PbAs2O6 (P-31m, No. 162) by MACE-MPA-0 (machine-learned potential) -> elastic constant C44 39.18 GPa, Poisson's ratio νH in the Hill approximation 0.284, longitudinal sound velocity vl (polycrystalline) 5.268 km s⁻¹, transverse sound velocity vt of the polycrystalline aggregate 2.894 km s⁻¹, θD from elastic constants 405.1 K